{"formula": "Hf₃N₂", "sg": "R3m", "xc": "GGA-PBEsol", "volume [Å³ per atom]": 14}
{"formula": "In₃Ag₅O₄", "sg": "C2/m", "xc": "GGA-PBE", "volume [Å³ per atom]": 20}